DFT results

crystal & symmetry & case & theory & remark & result \\
\hline
AgHf & P4/nmm & applied [100]–[001] shear of +2.25% & BLYP & - & DOS within ~0.2 eV of E$_F$ 0.549 states/eV per atom; mean Fermi velocity ⟨v$_F$⟩ 4.968 10⁵ m/s; elastic strain energy 2.259 meV/atom; shearing stress (τ) 1.575 GPa \\
AuPt$_4$U & F$\bar{4}$3m & - & PBEsol+SOC & - & DOS within ~0.2 eV of E$_F$ 1.315 states/eV per atom; maximum site-projected spin moment 0.985 Bohr magnetons; maximum absolute local orbital moment 1.689 Bohr magnetons \\
InBi & P4/nmm & +1% uniaxial strain along [110] & PBEsol & doubtful: the k-mesh, or the interpolation on it, may be too coarse & DOS within ~0.2 eV of E$_F$ 0.291 states/eV per atom; mean Fermi velocity ⟨v$_F$⟩ 6.573 10⁵ m/s \\
CdCu$_2$GeSe$_2$Te$_2$ & Fmm2 & under uniaxial strain of -2.4% in the [100] direction & PBEsol & - & DOS within ~0.2 eV of E$_F$ 0.062 states/eV per atom; elastic strain energy 2.884 meV/atom; uniaxial stress (tension positive) -1.504 GPa \\
NbTi$_5$ & P6/mmm & - & r2SCAN & - & DOS within ~0.2 eV of E$_F$ 1.050 states/eV per atom \\
WB$_4$ (tungsten tetraboride) & Immm & applied [100]–[010] shear of +1.12% & HSE06 & - & DOS within ~0.2 eV of E$_F$ 0.063 states/eV per atom; elastic strain energy 1.020 meV/atom; shearing stress (τ) 3.472 GPa \\
HgCd$_3$S$_2$Se$_2$ & R$\bar{3}$m & - & r2SCAN & - & DOS within ~0.2 eV of E$_F$ 0.184 states/eV per atom \\
NbSn2Se2Te4 & P3m1 & - & r2SCAN & - & DOS within ~0.2 eV of E$_F$ 0.734 states/eV per atom \\
Ag$_2$Co$_4$MoTi & P$\bar{4}$m2 & - & PBEsol & - & DOS within ~0.2 eV of E$_F$ 0.554 states/eV per atom \\
HfCuGeSi & P4/nmm & - & r2SCAN+rVV10 & - & DOS within ~0.2 eV of E$_F$ 0.371 states/eV per atom \\
Ga3SbSTe5 & R3m & - & MGGAC & - & DOS within ~0.2 eV of E$_F$ 0.198 states/eV per atom \\
TlPdSr & P$\bar{6}$2m & - & HSE06 & doubtful & DOS within ~0.2 eV of E$_F$ 0.349 states/eV per atom \\
Ge$_2$Ga$_2$S$_5$ & P$\bar{3}$m1 & - & rev-vdW-DF2 & - & DOS within ~0.2 eV of E$_F$ 0.102 states/eV per atom \\
Y$_2$Mg & I4/mmm & +2.25% equibiaxial strain in (100) & r2SCAN & - & DOS within ~0.2 eV of E$_F$ 1.359 states/eV per atom; mean Fermi velocity ⟨v$_F$⟩ 2.209 10⁵ m/s; elastic strain energy 6.014 meV/atom; mean in-plane stress (negative in compression) 1.369 GPa \\
PdLi$_2$Sr & Cmcm & with the lattice vectors of SrMg$_2$Pd & HSE06 & - & DOS within ~0.2 eV of E$_F$ 0.344 states/eV per atom \\
CoAg$_4$ & Ibam & under uniaxial strain of -0.75% in the [100] direction & MS1 & - & DOS within ~0.2 eV of E$_F$ 0.380 states/eV per atom; spin polarization around the Fermi energy -23.48 %; maximum site-projected spin moment 2.013 Bohr magnetons \\
BiSbSTe2 & Cm & - & LAK & - & DOS within ~0.2 eV of E$_F$ 0.077 states/eV per atom \\
Cu5PtNi2 & I4/mmm & - & WC & - & DOS within ~0.2 eV of E$_F$ 0.831 states/eV per atom \\
IrBa$_2$O$_4$ & I4/mmm & -1% equibiaxial strain in (001) & PBEsol & - & DOS within ~0.2 eV of E$_F$ 0.502 states/eV per atom; elastic strain energy 3.131 meV/atom; mean in-plane stress (negative in compression) -3.318 GPa \\
TiMnRh2 & P4/mmm & on the lattice of TiMnCo2 & PBEsol & - & DOS within ~0.2 eV of E$_F$ 0.749 states/eV per atom; mean Fermi velocity ⟨v$_F$⟩ 3.693 10⁵ m/s; spin polarization around the Fermi energy 3.59 %; maximum site-projected spin moment 3.184 Bohr magnetons; magnetocrystalline anisotropy energy (positive for an easy axis) -0.034 meV/atom; MCA energy density (+ easy axis, − easy plane) -0.453 MJ/m³ \\
Al$_2$CoRh$_2$MnTi$_2$ & P$\bar{4}$m2 & - & LDA & - & DOS within ~0.2 eV of E$_F$ 0.347 states/eV per atom \\
Al$_3$Ni$_3$Ru$_2$Si$_2$ & Amm2 & under biaxial strain of +3% in the (001) plane, other dimensions fixed & HSE06 & - & DOS within ~0.2 eV of E$_F$ 0.193 states/eV per atom; elastic strain energy 31.23 meV/atom; mean in-plane stress (negative in compression) 12.92 GPa \\
LiSc$_2$Mg$_2$ & I4/mmm & +2% equibiaxial strain in (100) & MVS & doubtful: the average over energy may be far from the value at the Fermi level itself, and can even change the other way & DOS within ~0.2 eV of E$_F$ 0.746 states/eV per atom \\
Al$_2$AgTe$_4$ & P$\bar{4}$2m & - & r2SCAN+D4 & - & DOS within ~0.2 eV of E$_F$ 0.462 states/eV per atom \\